Formula; Symmetry; System; Method; Surface formation energy [J/m^2]
FeRuPtGe; Pmn21; (112) surface; r2SCAN; 1.4